We ran DFT-r2SCAN on the (100) surface of BaGa2Si2 in Cmcm (4.3 Å film) and found that its average distance from each atom to its closest neighbor is 2.582 Å, its film thickness (nucleus to nucleus) is 2.626 Å and its minimum nearest-neighbour distance is 2.390 Å.
We ran DFT-r2SCAN on the (010) surface of Ba4Ag2N in P21/m (3.8 Å film) and found that its average distance from each atom to its closest neighbor is 2.553 Å and its minimum nearest-neighbour distance is 2.464 Å.
We ran DFT-r2SCAN on Fe5O8 (110) in C2/m (4.8 Å film) and found that its average distance from each atom to its closest neighbor is 1.853 Å, its film thickness (nucleus to nucleus) is 3.739 Å and its minimum nearest-neighbour distance is 1.743 Å.
When Fe5PtPdNi3 (110) in P4mm (7.3 Å film) is calculated with DFT-PBEsol, the average distance from each atom to its closest neighbor is 2.453 Å, the film thickness (nucleus to nucleus) is 5.838 Å and the minimum nearest-neighbour distance is 2.367 Å.
When AgNiO2 (100) in C2/m (15.6 Å film) is calculated with DFT-r2SCAN, the average distance from each atom to its closest neighbor is 1.915 Å, the film thickness (nucleus to nucleus) is 14.81 Å and the minimum nearest-neighbour distance is 1.837 Å.
We ran DFT-HSE06 on KIrS2 (11-20) in P-3m1 (7.3 Å film) and found that its average distance from each atom to its closest neighbor is 2.489 Å, its film thickness (nucleus to nucleus) is 6.712 Å and its minimum nearest-neighbour distance is 2.246 Å.
When the (11-20) surface of ZnSnSbBi in R3m (4.5 Å film) is calculated with DFT-r2SCAN, the average distance from each atom to its closest neighbor is 2.710 Å, the film thickness (nucleus to nucleus) is 3.200 Å and the minimum nearest-neighbour distance is 2.690 Å.
When TiVGe (001) in P4/nmm (21.0 Å film) is calculated with DFT-r2SCAN, the average distance from each atom to its closest neighbor is 2.564 Å, the film thickness (nucleus to nucleus) is 18.66 Å and the minimum nearest-neighbour distance is 2.526 Å.
We ran DFT-r2SCAN on Sc3CAs (100) in Cmcm (7.1 Å film) and found that its average distance from each atom to its closest neighbor is 2.279 Å, its film thickness (nucleus to nucleus) is 5.372 Å and its minimum nearest-neighbour distance is 2.117 Å.
We ran r2SCAN+rVV10 on a 2D slab of CrGaSe3 in Cmc21 (2 layers) and found that its average distance from each atom to its closest neighbor is 2.416 Å, its geometric thickness (center to center of the outermost atoms) is 16.74 Å and its average interlayer spacing is 9.643 Å.
We ran DFT-PBEsol on a slab model of the (100) surface of NiAu2In (about 8 Å thick ({110} on the underlying tetragonal axes), with Sn for the outermost In) and found that its average distance from each atom to its closest neighbor is 2.717 Å, its geometric thickness (center to center of the outermost atoms) is 6.746 Å and its distance from a substituent to the closest unsubstituted atom of the slab is 2.858 Å.
We ran DFT-r2SCAN on Ti2MoCu (110) in P4/mmm (4.5 Å film) and found that its average distance from each atom to its closest neighbor is 2.515 Å, its film thickness (nucleus to nucleus) is 2.110 Å and its minimum nearest-neighbour distance is 2.507 Å.